r²SCAN shifted to the HSE06 gap gives NaCe₃GeS₇ (P6₃, #173) a refractive index at 589 nm (E ⊥ c) of 2.37 and a refractive index n in the crystallographic c direction at λ = 589 nm of 2.39.
r²SCAN shifted to the HSE06 gap predicts that AuIrS₂ (R-3m, #166) has a refractive index at 589 nm (E ⊥ c) of 3.39 and a refractive index n in the crystallographic c direction at λ = 589 nm of 3.64.
r²SCAN shifted to the HSE06 gap+SOC predicts that Bi₂CuNbO₆ (P2₁/c, #14) has a refractive index at 25° from [001] at a wavelength of 589 nm of 2.74, a n (E ∥ b, λ = 589 nm) of 2.76 and a principal refractive index at 589 nm (54° from a) of 2.89.
r²SCAN+rVV10 shifted to the HSE06 gap predicts that C8H6CdCl2N4 (Cmcm) has an index of refraction along a at a wavelength of 589 nm of 2.05, a n (E ∥ b, λ = 589 nm) of 1.94 and a refractive index n in the crystallographic c direction at λ = 589 nm of 1.62.
r²SCAN+rVV10 shifted to the HSE06 gap gives C₂₂H₂₂CuN₈O₄ (P-1, #2) a principal refractive index at 589 nm (51° from a) of 1.47, a refractive index at 33° from [001] at a wavelength of 589 nm of 1.81 and a n(589 nm) at 38° from the b axis of 2.07.
r²SCAN shifted to the HSE06 gap predicts that Ca₂Bi₂O₂S₃ (C2/m, #12) has a refractive index at 5° from [001] at a wavelength of 589 nm of 2.44, a refractive index at 589 nm for light polarized almost perpendicular to the bc plane of 3.27 and a n (E ∥ b, λ = 589 nm) of 3.36.
r²SCAN shifted to the HSE06 gap gives β-stannous fluoride an index of refraction along a at a wavelength of 589 nm of 1.84, a n (E ∥ b, λ = 589 nm) of 1.86 and a refractive index n in the crystallographic c direction at λ = 589 nm of 1.88.
r²SCAN shifted to the HSE06 gap predicts that La₃Mg₂TaO₉ (P2₁/c, #14) has a principal refractive index at 589 nm (17° from a) of 2.06, a n (E ∥ b, λ = 589 nm) of 2.07 and a refractive index at 42° from [001] at a wavelength of 589 nm of 2.08.
r²SCAN+rVV10 shifted to the HSE06 gap predicts that Nb₃SIBr₃Cl₃ (P3m1, #156) has a refractive index at 589 nm (E ⊥ c) of 2.38 and a refractive index n in the crystallographic c direction at λ = 589 nm of 2.62.
r²SCAN+rVV10 shifted to the HSE06 gap predicts that C₈H₅Br₃FNO (P-1, #2) has a n(589 nm) at 56° from the b axis of 1.76, a n(589 nm) at 37° from the b axis of 1.93 and a principal refractive index at 589 nm (35° from a) of 2.01.
r²SCAN+U+rVV10 shifted to the HSE06 gap gives fresnoite-type (NH₄)₂V₃O₈ a refractive index at 589 nm (E ⊥ c) of 1.99 and a refractive index n in the crystallographic c direction at λ = 589 nm of 1.95.
r²SCAN+rVV10 shifted to the HSE06 gap predicts that Sr₂GeTe₄ (P2₁/m, #11) has a n (E ∥ b, λ = 589 nm) of 3.08, a refractive index along a* (λ = 589 nm) of 3.13 and a refractive index n in the crystallographic c direction at λ = 589 nm of 3.37.
r²SCAN shifted to the HSE06 gap predicts that LiGe2O2(AsO4) (C2/c) has a n (E ∥ b, λ = 589 nm) of 1.85, a principal refractive index at 589 nm (27° from a) of 1.88 and a refractive index at 43° from [001] at a wavelength of 589 nm of 2.00.
r²SCAN shifted to the HSE06 gap predicts that ferruccite (sodium fluoroborate) has an index of refraction along a at a wavelength of 589 nm of 1.32, a n (E ∥ b, λ = 589 nm) of 1.33 and a refractive index n in the crystallographic c direction at λ = 589 nm of 1.32. In experiments on it, the refractive index is 1.3068 (orthorhombic, at 589 nm, greatest principal value) and the refractive index is 1.307 (at 589 nm, greatest principal value).
r²SCAN shifted to the HSE06 gap predicts that Na2BeSiSe4 (I-4) has a refractive index at 589 nm (E ⊥ c) of 2.37 and a refractive index n in the crystallographic c direction at λ = 589 nm of 2.30.
r²SCAN+U+rVV10 shifted to the HSE06 gap predicts that Tl₂FeSnCl₆ (P-1, #2) has a principal refractive index at 589 nm (37° from a) of 2.14, a refractive index at 29° from [001] at a wavelength of 589 nm of 2.15 and a principal refractive index at 589 nm (56° from a) of 2.18.
r²SCAN shifted to the HSE06 gap gives BaWN₃ (P2₁/c, #14) a refractive index at 5° from [001] at a wavelength of 589 nm of 2.63, a n (E ∥ b, λ = 589 nm) of 2.99 and a refractive index at 589 nm for light polarized almost perpendicular to the bc plane of 3.81.
r²SCAN+rVV10 shifted to the HSE06 gap gives NdY₂In₃Se₆ (C2/m, #12) a n (E ∥ b, λ = 589 nm) of 3.27, an index of refraction along a at a wavelength of 589 nm of 3.27 and an index of refraction at 589 nm for light polarized perpendicular to the ab-plane of 3.68.
r²SCAN+U+rVV10 shifted to the HSE06 gap predicts that TlGeVBr₆ (P312, #149) has a refractive index at 589 nm (E ⊥ c) of 1.76 and a refractive index n in the crystallographic c direction at λ = 589 nm of 2.23.
r²SCAN+U shifted to the HSE06 gap predicts that CsMn2P6O18 (P-1) has a n(589 nm) at 44° from the b axis of 2.72, a refractive index at 52° from [001] at a wavelength of 589 nm of 1.57 and a principal refractive index at 589 nm (37° from a) of 1.62.
r²SCAN+rVV10 shifted to the HSE06 gap predicts that H₅IO₆ (P2₁/c, #14) has a refractive index at 18° from [001] at a wavelength of 589 nm of 1.67, a n (E ∥ b, λ = 589 nm) of 1.73 and a principal refractive index at 589 nm (48° from a) of 1.77.
r²SCAN+U shifted to the HSE06 gap gives Ca₂TaWO₆ (P2₁/m, #11) a refractive index at 43° from [001] at a wavelength of 589 nm of 2.53, a principal refractive index at 589 nm (43° from a) of 2.92 and a n (E ∥ b, λ = 589 nm) of 2.74.
r²SCAN+rVV10 shifted to the HSE06 gap gives Cs₂PaSeI₅ (I4mm, #107) a refractive index at 589 nm (E ⊥ c) of 2.15 and a refractive index n in the crystallographic c direction at λ = 589 nm of 2.22.
r²SCAN shifted to the HSE06 gap+SOC gives RaPoI (Immm, #71) an index of refraction along a at a wavelength of 589 nm of 2.30, a n (E ∥ b, λ = 589 nm) of 2.68 and a refractive index n in the crystallographic c direction at λ = 589 nm of 2.27.
r²SCAN+U shifted to the HSE06 gap predicts that Ra2CoB6O12 (R-3) has a refractive index at 589 nm (E ⊥ c) of 1.74 and a refractive index n in the crystallographic c direction at λ = 589 nm of 1.66.
r²SCAN shifted to the HSE06 gap predicts that LaAl₃H₁₂ (R-3m, #166) has a refractive index at 589 nm (E ⊥ c) of 1.86 and a refractive index n in the crystallographic c direction at λ = 589 nm of 1.88.
r²SCAN shifted to the HSE06 gap predicts that KLiV₂O₆ (C2/c, #15) has a refractive index at 17° from [001] at a wavelength of 589 nm of 1.85, a n (E ∥ b, λ = 589 nm) of 1.92 and a principal refractive index at 589 nm (38° from a) of 1.97.
r²SCAN shifted to the HSE06 gap+SOC predicts that Bi₄Ti₃O₁₂ (bismuth titanate) (Pc, #7) has a refractive index at 30° from [001] at a wavelength of 589 nm of 2.49, a principal refractive index at 589 nm (20° from a) of 2.50 and a n (E ∥ b, λ = 589 nm) of 2.57. When Bi4Ti3O12 (phase not stated) is measured, the refractive index is 2.6725 (at 589 nm).
r²SCAN shifted to the HSE06 gap predicts that GdGaO₃ (gadolinium orthogallate) (Pnma, #62) has an index of refraction along a at a wavelength of 589 nm of 2.07, a n (E ∥ b, λ = 589 nm) of 2.05 and a refractive index n in the crystallographic c direction at λ = 589 nm of 2.08.
r²SCAN+rVV10 shifted to the HSE06 gap gives K₃Ba₂UTe₆ (C2/m, #12) a n (E ∥ b, λ = 589 nm) of 2.45, a refractive index at 33° from [001] at a wavelength of 589 nm of 2.41 and a principal refractive index at 589 nm (13° from a) of 2.64.
r²SCAN+rVV10 shifted to the HSE06 gap gives C10H10Br2Cl4CoN2 (P-1) a refractive index at 24° from [001] at a wavelength of 589 nm of 1.71, a n(589 nm) at 24° from the b axis of 1.74 and a principal refractive index at 589 nm (18° from a) of 1.85.
r²SCAN+U shifted to the HSE06 gap predicts that MgMnSi₂O₆ (C2/c, #15) has a principal refractive index at 589 nm (28° from a) of 1.66, a n (E ∥ b, λ = 589 nm) of 1.67 and a refractive index at 50° from [001] at a wavelength of 589 nm of 1.67. In experiments on MgMnSi2O6 (kanoite, P21/c), the refractive index is 1.728 (at 589 nm, greatest principal value, natural, Mn1.02Mg0.88Fe0.10).